Calculated properties

PS2 (P42nm)
functional: optB88-vdW
computed electronic band gap: 0.45 eV